Sn2Ge3SiN8 [Cm], (001) in-plane biaxial strain of +1% by GGA-PBEsol → energy difference ΔE with respect to the unstrained lattice 3.288 meV per atom, ⟨σ∥⟩ (tension positive) 4.831 GPa
Mo4SSeTe6, two-dimensional crystal, -3% in-plane biaxial strain by PET-MAD-S 1.6 (machine-learned potential) → energy difference ΔE with respect to the unstrained lattice 19.54 meV per atom, average in-plane stress σ2D (+ tensile, − compressive) -6.188 N/m
MgCdSTe [P3m1], +1% biaxial strain in the (0001) plane by PET-OMAD-S (machine-learned potential) → energy difference ΔE with respect to the unstrained lattice 1.235 meV per atom, ⟨σ∥⟩ (tension positive) 0.684 GPa
GeBiSbTe4 [R3m], uniaxial strain ε = +1.2% along [1-100] by LDA → energy difference ΔE with respect to the unstrained lattice 0.809 meV per atom, stress along the uniaxial loading direction (positive for tension) 0.714 GPa